First-principles data

With r2SCAN+rVV10, we obtain for CaAl2S4 (No. 166) a bulk modulus of 41 GPa.
With DFT (r2SCAN), we obtain for Ti3NbMn3 (No. 187) a bulk modulus of 103 GPa.
With DFT (r2SCAN), we obtain for Ca4CdTl3 (No. 139) a bulk modulus of 37 GPa.
With DFT (r2SCAN), we obtain for CsPN2 (No. 64) a bulk modulus of 31 GPa.
With DFT (r2SCAN), we obtain for Er2Mn2C3 (No. 12) a bulk modulus of 142 GPa.
Calculations on VW2B4 (No. 71) with DFT (r2SCAN) yield a bulk modulus of 327 GPa.
With DFT (r2SCAN), we obtain for Sc3CoGe3 (C2/m) a bulk modulus of 106 GPa.
Calculations on Pd5Ag2Sb (No. 139) with DFT (r2SCAN) yield a bulk modulus of 149 GPa.
Calculations on TaAs2 (No. 12) with DFT (r2SCAN) yield a bulk modulus of 144 GPa.
Calculations on NaCr2Te4 (P2/m) with DFT (r2SCAN) yield a bulk modulus of 28 GPa.
With r2SCAN+rVV10, we obtain for CaRh6Sn4 (No. 187) a bulk modulus of 157 GPa.
Calculations on Rb2Li2GeO4 (No. 2) with r2SCAN+rVV10 yield a bulk modulus of 52 GPa.